First-principles data

gaseous Hf(SH)2, name: bis(sulfanyl)hafnium | ωB97X-D3(BJ) | Hf–S distance (center to ligand) 2.378 Å | S–Hf–S interatomic angle 149 °